Computed values

[CCSD(T)//ωB97X-D3(BJ)] gaseous WCl4Br, name: bromotetrachlorotungsten (remark: not checked against measurements): vertical IP = 8.58 eV, adiabatic ionisation energy = 8.53 eV, vertical EA = 3.17 eV, AEA = 3.50 eV, VDE of the anion = 3.64 eV